Simulation summary

Formula & Space group & Functional & ε1 at 633 nm & Imaginary dielectric function ε2(633 nm) \\
\hline
rhombohedral CaScMg2Au4 & R-3m, #166 & DFT (r2SCAN) & -11 & 7.1 \\